Computed values

C₁₇H₁₂N₂O₃ (space group Cc, monoclinic) by r2SCAN+rVV10 -> N 2p electron count per atom (filled states) 3.5, centre of gravity of the occupied N 2p states with respect to the top of the valence band -5.28 eV
PdHf₃S₆ (space group R3̄, rhombohedral) by r2SCAN -> DOS(EF) (with SOC) 0.09 per eV per atom